Simulation summary

compound; system; theory; remark; result
t-phase HfO2 (P42/nmc) with 6.25% Tm (cation-site basis) and 1.56% compensating O vacancies (O-site basis); fully relaxed, single Hf30Tm2O63 SQS; HSE06; "the same calculation in r2SCAN+rVV10 missed its lab check; the tetragonal cell is distorted, and is tetragonal only on average; linear only in small fields; functionals disagree widely"; "one third of the trace of the static dielectric tensor at fixed strain 35.9; lowest principal clamped static permittivity ε^S 20.4; middle principal static relative permittivity at fixed strain 37.8; largest principal static dielectric constant at fixed strain 49.7"
t-phase ZrO2 (P42/nmc) with 12.5% Sc (cation-site basis) and 3.12% compensating O vacancies (O-site basis); epitaxially strained to the (001) plane of the polar phase at 0% biaxial strain, in its own lowest-energy orientation, single Zr28Sc4O62 SQS; r2SCAN+rVV10; this method missed its lab check; "one third of the trace of the static dielectric tensor at fixed strain 38.5; strain-clamped static relative permittivity normal to the film, fourfold axis perpendicular to the film normal 46.9; lowest principal clamped static permittivity ε^S 20.5; middle principal static relative permittivity at fixed strain 40.9; largest principal static dielectric constant at fixed strain 54.0"
t-phase Hf0.25Zr0.75O2 (P42/nmc) with 6.25% Ga (cation-site basis) and 1.56% compensating O vacancies (O-site basis); fully relaxed, single Zr23Hf7Ga2O63 SQS; r2SCAN+rVV10; this method missed its lab check; "one third of the trace of the static dielectric tensor at fixed strain 47.3; lowest principal clamped static permittivity ε^S 18.8; middle principal static relative permittivity at fixed strain 52.1; largest principal static dielectric constant at fixed strain 70.9"
monoclinic (P21/c) ZrO2 with Ca on 3.12% of the cation sites and W on 3.12% of the cation sites; stress-free, one quasi-random Zr30CaWO64 cell; PBEsol; -; "one third of the trace of the static dielectric tensor at fixed strain 21.2; lowest principal clamped static permittivity ε^S 17.2; middle principal static relative permittivity at fixed strain 22.2; largest principal static dielectric constant at fixed strain 24.2"